First-principles data

GeSSe, 2D form, +2% biaxial strain in its plane | SevenNet-l3i5 (machine-learned potential) | energy relative to the unstrained cell 7.851 meV/atom | mean in-plane stress, positive in tension 1.635 N/m
CdZn3Te4 (P3m1), +0.5% uniaxial strain along [0001] | PBE+D4 | energy relative to the unstrained cell 0.179 meV/atom | uniaxial stress, positive in tension 0.390 GPa
face-centered cubic Pd, +1% uniaxial strain along [111], other dimensions held | GFN1-xTB (tight binding) | energy relative to the unstrained cell 1.116 meV/atom | uniaxial stress, positive in tension 1.702 GPa
rhombohedral Sr<sub>3</sub>VMnO<sub>8</sub> (R3m, no. 160), +1% biaxial strain in the (0001) plane | PET-OMat-S (machine-learned potential) | energy relative to the unstrained cell 1.043 meV/atom | mean in-plane stress, positive in tension 1.144 GPa
B4 ZnO, -3% biaxial strain in the (0001) plane | PET-MAD-S 1.6 (machine-learned potential) | energy relative to the unstrained cell 14.85 meV/atom | mean in-plane stress, positive in tension -6.813 GPa
monoclinic Ga<sub>5</sub>P<sub>2</sub>AsSb<sub>2</sub> (Cm, no. 8), -4.5% uniaxial strain along [001] | SevenNet-0 (machine-learned potential) | energy relative to the unstrained cell 10.76 meV/atom | uniaxial stress, positive in tension -3.065 GPa
orthorhombic SnGe<sub>3</sub>O<sub>8</sub> (Immm, no. 71), +0.8% uniaxial strain along [010] | rigid-ion Morse (force field) | energy relative to the unstrained cell 0.785 meV/atom | uniaxial stress, positive in tension 3.111 GPa
orthorhombic In<sub>2</sub>AlAsSb<sub>2</sub> (Imm2, no. 44), -3% biaxial strain in the (001) plane | PBE (remark: doubtful) | energy relative to the unstrained cell 12.66 meV/atom
orthorhombic Cu<sub>2</sub>TaNbS<sub>6</sub> (Pmc2<sub>1</sub>, no. 26), -0.8% uniaxial strain along [010] | PET-OMAD-S (machine-learned potential) | energy relative to the unstrained cell 0.206 meV/atom | uniaxial stress, positive in tension -0.424 GPa
4H-ZnS, -1.6% biaxial strain in the (0001) plane | PET-MAD-S 1.6 (machine-learned potential) | energy relative to the unstrained cell 4.896 meV/atom | mean in-plane stress, positive in tension -2.552 GPa
orthorhombic CrCS (Pmn2<sub>1</sub>, no. 31), +1.6% biaxial strain in the (001) plane | MACE-MPA-0 (machine-learned potential) (remark: doubtful: it relaxed to a cell whose proportions differ from the given one's by over 8%) | energy relative to the unstrained cell 2.430 meV/atom | mean in-plane stress, positive in tension 1.843 GPa
GeBiInTe<sub>4</sub>, 2D form, +1% biaxial strain in its plane | SevenNet-l3i5 (machine-learned potential) | energy relative to the unstrained cell 1.166 meV/atom | mean in-plane stress, positive in tension 0.791 N/m
NaHF2 (R-3m), -1.2% uniaxial strain along [0001] | r²SCAN | energy relative to the unstrained cell 0.443 meV/atom | uniaxial stress, positive in tension -0.973 GPa
orthorhombic MoGeSi (Pnma, no. 62), -1.2% biaxial strain in the (001) plane | PET-MAD-S 1.6 (machine-learned potential) | energy relative to the unstrained cell 6.030 meV/atom | mean in-plane stress, positive in tension -5.553 GPa
chalcopyrite InGaP<sub>2</sub>, +3% biaxial strain in the (001) plane, other dimensions held | PET-OMAD-S (machine-learned potential) | energy relative to the unstrained cell 18.81 meV/atom | mean in-plane stress, positive in tension 4.156 GPa
K3BiNb2O9 (P4mm), +2.4% biaxial strain in the (001) plane | PET-OMAD-S (machine-learned potential) | energy relative to the unstrained cell 16.44 meV/atom | mean in-plane stress, positive in tension 7.759 GPa
zinc-blende InP (F-43m), +0.75% uniaxial strain along [110] | Vashishta (force field) | energy relative to the unstrained cell 0.366 meV/atom | uniaxial stress, positive in tension 0.619 GPa
4H-SiC, +2.4% uniaxial strain along [1-100], other dimensions held | non-SCC DFTB (tight binding) | energy relative to the unstrained cell 7.871 meV/atom | uniaxial stress, positive in tension 9.270 GPa
rhombohedral Sc<sub>3</sub>AlN<sub>4</sub> (R-3m, no. 166), -0.75% biaxial strain in the (10-10) plane | PBEsol | energy relative to the unstrained cell 2.036 meV/atom | mean in-plane stress, positive in tension -3.857 GPa
monoclinic RuPdGe<sub>2</sub> (P2<sub>1</sub>, no. 4), +2.4% biaxial strain in the (001) plane, other dimensions held | MACE-MPA-0 (machine-learned potential) | energy relative to the unstrained cell 13.68 meV/atom | mean in-plane stress, positive in tension 5.677 GPa
monoclinic In<sub>3</sub>GaN<sub>4</sub> (Pm, no. 6), +1.6% uniaxial strain along [010] | PBEsol | energy relative to the unstrained cell 1.792 meV/atom | uniaxial stress, positive in tension 2.600 GPa
trigonal SiSSe (P3m1, no. 156), +2.25% shear strain between [1-100] and [0001] | PBE+D3(BJ) | energy relative to the unstrained cell 0.344 meV/atom | shear stress 0.246 GPa
orthorhombic Ge<sub>2</sub>SSe (Pmn2<sub>1</sub>, no. 31), -1% uniaxial strain along [100] | rev-vdW-DF2 | energy relative to the unstrained cell 0.211 meV/atom | uniaxial stress, positive in tension -0.449 GPa
rhombohedral GaAlAsSb (R3m, no. 160), -2% biaxial strain in the (0001) plane | PBE | energy relative to the unstrained cell 9.127 meV/atom | mean in-plane stress, positive in tension -2.745 GPa